Computed values

r2SCAN+rVV10//rev-vdW-DF2 gives SiH3 adsorbed on Rh(211) precovered with 3.7 Si per nm² (1.07 nm² cell) (remark: the same calculation in rev-vdW-DF2 missed its lab check on clean surfaces; an adsorbed state may be short-lived; a bond is so stretched that an adsorbate may be little more than its pieces; the slab's lower magnetic state isn't used) a change in adsorption energy from the clean surface (positive if weaker) of 0.08 eV. r2SCAN+rVV10//rev-vdW-DF2 predicts that CH3 adsorbate on Al/Ni-terminated NiAl(110) with a preadsorbed Me-amd density of 3.0 nm⁻² (1.64 nm² cell, Me-amd: N,N'-dimethylacetamidinate) (remark: the same calculation in rev-vdW-DF2 missed its lab check on clean surfaces; the clean surface's cell may differ in width) has a change in adsorption energy from the clean surface (positive if weaker) of 0.05 eV. r2SCAN+rVV10//rev-vdW-DF2 predicts that SiH3SiH2SiH2(ads) on Mo3Si(110) (Si-term., 3.0 CO/nm² preadsorbed) (1.35 nm² cell) (remark: the same calculation in rev-vdW-DF2 missed its lab check on clean surfaces; an adsorbate has partly split) has a change in adsorption energy from the clean surface (positive if weaker) of 0.07 eV. rev-vdW-DF2 gives SiH(CH3)3 adsorbed on N(CH3)2-precovered Mo(110) with 4.5 N(CH3)2 per nm² (1.12 nm² cell) (remark: this method missed its lab check on clean surfaces; an adsorbed state may be short-lived; it may split as it lands) a change in adsorption energy from the clean surface (positive if weaker) of 0.08 eV.